Computed values

## zinc-blende GaAs (F-43m), Si on Ga's site next to interstitial H, charge +1, spin 1/2, about C3v symmetry, nucleus: As with 1 H at 1.86 Å and 3 Ga at 2.43 Å, with the most spin
PBEsol on HSE06 geometries results
remark: this charge is never the stable one
arsenic-75 quadrupolar coupling constant C_Q: 91.4 MHz
net spin within the atom's Voronoi cell: 0.391 electrons